Computed values

Crystal, Space group, System, experiment, Method, Remark, Result
hexagonal Hf₂N₂Se, "P6₃/mmc, no. 194", substitutional arsenic impurity at the selenium site, -, hybrid DFT (HSE06), -, trap level E_t − E_v (0/-) 0.46 eV; trap depth E_c − E_t (0/-) 1.01 eV
monoclinic HfO₂, "P2₁/c, no. 14", complex formed by a substitutional aluminum impurity at the hafnium site and a substitutional barium impurity at the hafnium site, -, hybrid DFT (HSE06), the host may rearrange around Al_Hf–Ba_Hf(0), spin magnetic moment in the 0 charge state 1 μ_B
zinc blende GaAs, -, complex formed by a substitutional indium impurity at the gallium site and a substitutional tellurium impurity at the arsenic site, -, DFT (r2SCAN), -, minimum energy found with respect to the nearest pair for charge +1 and defect–defect distance 4.7 Å -0.01 eV
Sc5ZrZn4, P4/mmm, "(100) surface, ending in ZrZn3 (out of ZrZn4) over 5 Sc", -, DFT (r2SCAN), -, electron work function 3.78 eV
tetragonal MnBaSbF(101), "P4/nmm, no. 129", terminated by Ba over MnF, -, r²SCAN+rVV10, -, surface energy γ 0.80 J m⁻²
AlTi₂C MAX phase(0001), -, terminated by Al over Ti, -, DFT (r2SCAN), -, electron work function 4.23 eV
monoclinic ZrO₂, "P2₁/c, no. 14", complex formed by a substitutional scandium impurity at the zirconium site and a substitutional titanium impurity at the zirconium site, -, hybrid DFT (HSE06), the host may rearrange around Sc_Zr–Ti_Zr(+2); the host may rearrange around Sc_Zr(+1); the host may rearrange around Ti_Zr(+2), pair binding energy for Fermi level at the host's own trapped hole's level (energy cost of separating the pair) 0.03 eV
VFe2B4, Immm, "(011) surface, ending in half a plane of V over Fe", -, DFT (r2SCAN), -, electron work function 4.09 eV
orthorhombic Zn₃HgTe₄, "Pmn2₁, no. 31", "substitutional vanadium impurity at the zinc site, Wyckoff site 2a, x = 0, y = 0.83, z = 0.5", -, r²SCAN+rVV10 with HSE06 band edges, further charges may be stable, emission linewidth at 300 K for electron capture by the +1 charge state 0.26 eV
apatite-type Sr₅As₃O₁₂F(0001), -, terminated by half a layer of Sr over 3 O, -, DFT (r2SCAN), -, E − E_VBM of occupied surface states 0.15 eV; mean tensile surface stress (τ_11 + τ_22)/2 0.3 N/m
Bi2W2O9, Pbcn, -, -, r²SCAN with HSE06 band edges, -, p-type Fermi-level pinning energy relative to the valence band maximum 1.46 eV
antiperovskite La3InO, Pm-3m, "(111) surface, ending in O over La3In and, on the other side, ending in La3In over O", -, r²SCAN+rVV10, -, mean surface energy γ 1.20 J m⁻²; mean tensile surface stress τ (in-plane average) 0.4 N/m
tetragonal Ir₄LaB₄(110), "P4₂/n, no. 86", terminated by half a layer of La over B, -, DFT (r2SCAN), -, electron work function 2.71 eV
monoclinic SiO₂(110), "Cc, no. 9", "terminated by O over Si, from the bulk band edges", SiO2 (amorphous): electron affinity 0.9 eV (298 K), DFT (r2SCAN), -, E_vac − E_CBM 3.43 eV
X1-Lu₂SiO₅(101̄), -, "terminated by O over O, O and Lu", -, DFT (r2SCAN), -, E − E_VBM of occupied surface states 0.19 eV; surface LUMO depth below the bulk conduction band minimum 0.13 eV; mean tensile surface stress (τ_11 + τ_22)/2 1.9 N/m
BaZrF6, Cmme, "F vacancy, site 16o at 0.19 0.13 0.75, in the growth that favours it most", -, r²SCAN with HSE06 band edges, -, ΔH_f (E_F = E_VBM + E_g/2) -1.92 eV
triclinic LaH₆P₃O₆(101), "P1̄, no. 2", "terminated by H (out of H₂O) over PO, H, H, H, HO (out of H₂O) and PO, from the bulk band edges", -, DFT (r2SCAN), -, E_vac − E_CBM 1.11 eV
rhombohedral PdZnSr₃O₆, "R3̄c, no. 167", "zinc monovacancy, at the allowed chemical potentials that minimize its formation energy", -, r²SCAN with HSE06 band edges, -, ΔH_f (E_F = E_VBM + E_g/2) 1.50 eV
monoclinic Y₄C₇, "P2₁/c, no. 14", -, -, DFT (r2SCAN), -, shortest C–C distance 1.30 angstrom; distance between the nearest yttrium and carbon atoms 2.40 angstrom
4H-GaSe, -, "substitutional chlorine impurity at the selenium site, Wyckoff site 2a, x = 0, y = 0, z = 0.36", -, r²SCAN+rVV10 with HSE06 band edges, -, free-to-bound emission linewidth at 300 K (hole capture in charge state 0) 0.45 eV
cubic Ga₃InN₄, "P4̄3m, no. 215", -, -, DFT (r2SCAN), -, distance between the nearest gallium and nitrogen atoms 1.97 angstrom; distance between the nearest indium and nitrogen atoms 2.12 angstrom
LaAu2In2, I4/mmm, "(112) surface, ending in Au over LaIn2", -, DFT (r2SCAN), -, perpendicular relaxation of the outermost gold atoms away from the slab's central plane -0.45 angstrom
monoclinic ZnSr₂SbP, "P2₁/m, no. 11", substitutional lithium impurity at the zinc site, -, hybrid DFT (HSE06), -, trap level E_t − E_v (0/-) 0.01 eV; trap depth E_c − E_t (0/-) 0.98 eV
tetragonal TaZrSb(101), "I4/mmm, no. 139", terminated by Sb over Ta, -, DFT (r2SCAN), -, electron work function 4.54 eV
BaYCo2O5, Pmma, -, -, DFT (r2SCAN), -, energy above the convex hull 29 meV/atom; E_coh 5.67 eV/atom; volumetric mass density 6.25 g/cm3
rhombohedral Fe₃Ge₂(101̄1), "R3̄m, no. 166", terminated by FeGe over Ge, -, DFT (r2SCAN), -, electron work function 4.63 eV
tetragonal W₇Ta(101), "P4/mmm, no. 123", terminated by half a layer of W over TaW, -, DFT (r2SCAN), -, electron work function 3.96 eV
cubic Fe₂MgO₄, "Fd3̄m, no. 227", -, "saturation moment per atom 0.157 μB (spinel, extrapolated to 0 K)", r²SCAN+U, -, net spin moment 0.00 μ_B/atom
Ru9Zn7Sb8, Fm-3m, dilute Ge solute, -, DFT (r2SCAN), it replaces Zn, solution energy referenced to the solute chemical potential at saturation -0.26 eV; volume change 1.3 Å³ per solute atom
CuGa2AsS2, I-4m2, S vacancy, -, r²SCAN with HSE06 band edges, -, trap level E_t − E_v (0/-) 0.60 eV; trap depth E_c − E_t (0/-) 0.56 eV; trap level E_t − E_v (-/2-) 1.16 eV; trap depth E_c − E_t (-/2-) 0.01 eV
Sb2(SO4)3, P21/c, "Sn on Sb's site, site 4e at 0.12 0.2 0.44", -, hybrid DFT (HSE06), -, trap level E_t − E_v (+/-) 1.92 eV; trap depth E_c − E_t (+/-) 3.66 eV
orthorhombic Cu₂BaTe₂(001), "Pnma, no. 62", terminated by CuTe over Cu, -, r²SCAN+rVV10, -, perpendicular relaxation of the outermost copper atoms away from the slab's central plane -0.49 angstrom; perpendicular relaxation of the outermost tellurium atoms away from the slab's central plane 0.07 angstrom